[r2SCAN on HSE06 geometries] HfO2 in Pca21, interstitial O next to interstitial O, charge -1, spin 1/2, about C1 symmetry, nucleus: O with 1 O at 2.01 Å and 3 Hf at 2.05 to 2.29 Å, part of the defect, 2.01 Å from the atom with the most spin (remark: this charge is never the stable one; the electron may be partly the host's own): quadrupole coupling eQVzz/h of ¹⁷O = -5.81 MHz, net spin on the atom (in its Voronoi cell) = 0.364 electrons
[r2SCAN on HSE06 geometries] m-zirconia, substitutional cobalt impurity at the zirconium site, charge 0, spin 5/2, about C1 symmetry, nucleus: O with 2 Zr at 2.02 to 2.03 Å and 1 Co at 2.06 Å, 2.06 Å from the atom with the most spin: quadrupole coupling eQVzz/h of ¹⁷O = -1.70 MHz, net spin on the atom (in its Voronoi cell) = 0.129 electrons